DFT results

Calculations on In2Ga3AlSb6 in P3m1, trigonal with r2SCAN yield a calculated density of 5.339 g/cm³, a mean NN distance of 2.691 Å, a lattice constant a of 4.425 Å, a c-axis length of 21.94 Å and a Sb-site bond length averaged over the 4 nearest neighbours of 2.722 Å. Calculations on Fr2CsK3Br6 in C2/m, monoclinic with PBEsol yield a me* of 0.35 m_e. With PBEsol, we obtain for AgBTe2 in C2/m, monoclinic (remark: without LO-TO splitting) a highest optical phonon frequency at Γ of 988 cm^-1. Calculations on LiBa2CuAs2 in P-6m2, hexagonal with PBEsol yield a stiffness matrix element C13 of 28.62 GPa, a stiffness matrix element C33 of 75.77 GPa, a stiffness matrix element C44 of 33.12 GPa, a νH of 0.222, a polycrystalline longitudinal elastic wave velocity vl of 4.115 km s⁻¹ and a transverse elastic wave velocity in the polycrystal of 2.461 km s⁻¹. Calculations on Mg4STe2Se in Pm, monoclinic with SevenNet-l3i5 (machine-learned potential) yield a formation energy of -1.07 eV/atom. With PET-MAD-S 1.6 (machine-learned potential), we obtain for TiNbSiGe in Pmm2 (remark: doubtful: it relaxed to a cell whose proportions differ from the given one's by over 8%) a bulk modulus B0 of 140 GPa. Calculations on Zr3Ir2NiZnAl2 in Amm2 (on the lattice of Ti3Ir2NiZnAl2) with PBEsol yield an average DOS within approximately ±0.2 eV of the Fermi level of 0.541 states/eV per atom. With PET-OMat-S (machine-learned potential), we obtain for Si5C3Ge2 in I-4m2, tetragonal a formation energy of 0.19 eV/atom. With GFN1-xTB (tight binding), we obtain for BP in P63/mmc an ω_max(Γ) of the simulation cell of 914.2 cm^-1. Calculations on W2Nb in Cmcm, orthorhombic (biaxially strained by -1.2% in the (100) plane) with MS2 yield an average DOS within approximately ±0.2 eV of the Fermi level of 0.403 states/eV per atom. With PET-MAD-S 1.6 (machine-learned potential), we obtain for V3ZnC2 in P63/mmc, hexagonal a bulk modulus B0 of 164 GPa. With HSE06, we obtain for Si2S3O in C2, monoclinic (biaxially strained by +3% in the (010) plane) a computed bandgap of 4.46 eV.